Simulation summary

r2SCAN run on GaNTi3 (No. 63), (130) surface finished: vacuum work function = 3.96 eV
r2SCAN run on NiP2Th2 (No. 194), (10-13) surface, spin-restricted finished: vacuum work function = 3.33 eV
PBEsol run on Y2Si (Cmcm), (001) surface finished: vacuum work function = 3.37 eV
r2SCAN run on Co2Si2Sm (No. 139), (001) surface, spin-restricted finished: vacuum work function = 2.08 eV
r2SCAN run on AlHf2 (No. 140), (103) surface finished: vacuum work function = 3.77 eV
r2SCAN run on SrRhSi2 (Cmcm), (110) surface finished: vacuum work function = 2.55 eV
r2SCAN run on Cu2Sc5 (No. 15), (310) surface finished: vacuum work function = 3.53 eV
r2SCAN run on cubic Laves phase SrPd2 (Fd-3m), (111) surface finished: vacuum work function = 2.48 eV
r2SCAN run on low-temperature Al11Mn4, (103) surface finished: vacuum work function = 4.16 eV
r2SCAN run on Heusler Co2MnSi, (210) surface finished: vacuum work function = 4.23 eV
r2SCAN run on BTaW (No. 63), (101) surface finished: vacuum work function = 4.70 eV
r2SCAN run on C2Cr2V (No. 63), (131) surface finished: vacuum work function = 4.30 eV
r2SCAN run on CaZn2 (No. 194), (0001) surface finished: vacuum work function = 2.31 eV
r2SCAN run on ErFeIr (No. 74), (103) surface finished: vacuum work function = 3.60 eV
PBEsol run on AlTi2Zn (No. 123), (102) surface finished: vacuum work function = 4.39 eV
r2SCAN run on ZrPd2Zn (Pmmn), (100) surface finished: vacuum work function = 4.24 eV